Calculated properties

[SevenNet-l3i5 (machine-learned potential)] Cu6 O8 Y1 (space group No. 225), O-site N, 1 in 32: ΔE_sub = 3.45 eV
[PET-OMat-S (machine-learned potential)] Ag2 Si2 Y1 (space group No. 139), Y-site Ca, 1 in 5: ΔE_sub = 0.59 eV
[GGA-PBEsol] C11b Cr2Al (space group No. 139), Al-site Zn, 1 in 9: ΔE_sub = 0.85 eV
[PET-MAD-S 1.6 (machine-learned potential)] Ac1 Na2 Se4 Y1 (space group No. 10), Na-site Pb (site 1 of 2), 1 in 8: ΔE_sub = 2.13 eV
[GGA-PBEsol] Au2 Nb1 (space group No. 191), Au-site In, 1 in 18 (remark: doubtful): ΔE_sub = 0.76 eV
[BEEF-vdW] Al12 W1 (space group No. 204), W-site vanadium, 1 in 4 (remark: doubtful: it includes the strain energy of another functional's geometry): ΔE_sub = -0.01 eV
[r²SCAN] Au1 Zr1 (space group No. 123), Au-site Pt, 1 in 16: ΔE_sub = -0.86 eV
[PET-MAD-S 1.6+D3(BJ) (machine-learned potential)] Hg1 P2 (space group No. 96), P-site Sb (next to 2 P), 1 in 32: ΔE_sub = 0.60 eV